First-principles data

With rev-vdW-DF2, we obtain for the reaction Al(acac)(CH3)* → Al(acac)* + CH3* on Mo(110) (acac: acetylacetonate) (remark: this method puts whole depositions too far uphill) a reaction energy E_rxn, non-interacting separate adsorbates of 0.04 eV.